{"formula": "ordered HgSe0.25S0.75", "sg": "#215", "xc": "Stillinger-Weber (force field)", "E_mix (ref. HgS and HgSe, both F-43m) [meV/atom]": 2.908}
{"formula": "ordered HgSe0.5S0.5", "sg": "#115", "xc": "PET-OMAD-S (machine-learned potential)", "E_mix (ref. HgS and HgSe, both F-43m) [meV/atom]": 4.548}